Computed values

(1 3 0)-oriented orthorhombic Nb₄SiC₂ surface [Cmcm]; the study of adsorption in HSE06 (starting from r2SCAN's structures); HSE06 ΔE_ads(O): -2.099 eV
CaPd4P3 [Pnma], (100) surface; the study of adsorption in HSE06 (starting from r2SCAN's structures); HSE06 ΔE_ads(O): -1.07 eV; OH adsorption energy (HSE06): -0.25 eV; HSE06-calculated ΔE_O* − ΔE_OH*: -0.82 eV
(0 1 0)-oriented monoclinic AgZnGaTe₃ surface [Cm]; the study of adsorption in HSE06 (starting from r2SCAN+rVV10's structures); HSE06 ΔE_ads(O): 1.77 eV; HSE06 ΔE_ads(S): 0.53 eV; difference in adsorption energies (O minus S) at the HSE06 level: 1.24 eV
(1 1 0)-oriented orthorhombic Mg₂CdTeSe₂ surface [Cmc2₁]; the study of adsorption in HSE06 (starting from r2SCAN+rVV10's structures); HSE06 ΔE_ads(O): 1.08 eV; HSE06 ΔE_ads(S): 0.45 eV; difference in adsorption energies (O minus S) at the HSE06 level: 0.63 eV
(1 0 0)-oriented orthorhombic TiAs₂ surface [Pnnm]; the study of adsorption in HSE06 (starting from r2SCAN's structures); HSE06 ΔE_ads(O): -0.923 eV
(11-21)-oriented hexagonal Sc₃Pd₂Hg₃ surface [P-62m]; the study of adsorption in HSE06 (starting from r2SCAN's structures); HSE06 ΔE_ads(O): -2.186 eV
(1 1 2)-oriented orthorhombic W₂CoB₂ surface [Immm]; the study of adsorption in HSE06 (starting from r2SCAN's structures); HSE06 ΔE_ads(O): -1.298 eV
AuGeAs [C2], (100) surface; the study of adsorption in HSE06 (starting from r2SCAN+rVV10's structures); HSE06 ΔE_ads(O): 1.28 eV; HSE06 ΔE_ads(S): 0.07 eV; difference in adsorption energies (O minus S) at the HSE06 level: 1.21 eV
(1 0 4)-oriented tetragonal Sc₄NiRh₃ surface [P4/mmm]; the study of adsorption in HSE06 (starting from r2SCAN's structures); HSE06 ΔE_ads(O): -2.29 eV; HSE06 ΔE_ads(N): -2.21 eV; difference in adsorption energies (N minus O) at the HSE06 level: 0.078 eV
SrZn2P2 [P-3m1], (11-20) surface; the study of adsorption in HSE06 (starting from r2SCAN's structures); HSE06 ΔE_ads(O): 0.28 eV; HSE06 ΔE_ads(S): -0.75 eV; difference in adsorption energies (O minus S) at the HSE06 level: 1.032 eV
(0001)-oriented hexagonal SrPd₆Ga₄ surface [P-6m2], slab: large; the study of adsorption in HSE06 (starting from r2SCAN+rVV10's structures); HSE06 ΔE_ads(O): -0.48 eV; CO adsorption energy (HSE06): -1.19 eV; HSE06-calculated ΔE_O* − ΔE_CO*: 0.713 eV
(10-10)-oriented hexagonal Ti₄SiN₃ surface [P6₃/mmc]; the study of adsorption in HSE06 (starting from r2SCAN's structures); HSE06 ΔE_ads(O): -1.455 eV
Ta2Ge [Pnma], (210) surface; the study of adsorption in HSE06 (starting from r2SCAN's structures); HSE06 ΔE_ads(O): -2.389 eV
(0 0 1)-oriented tetragonal WSi surface [P4/nmm]; the study of adsorption in HSE06 (starting from r2SCAN's structures); HSE06 ΔE_ads(O): -0.333 eV
(0 1 0)-oriented orthorhombic BaIrZn₂ surface [Cmcm]; the study of adsorption in HSE06 (starting from r2SCAN's structures); HSE06 ΔE_ads(O): -0.76 eV; HSE06 ΔE_ads(C): 3.34 eV; difference in adsorption energies (C minus O) at the HSE06 level: 4.105 eV
(1 1 2)-oriented orthorhombic V₃B₄ surface [Immm]; the study of adsorption in HSE06 (starting from r2SCAN's structures); HSE06 ΔE_ads(O): -1.257 eV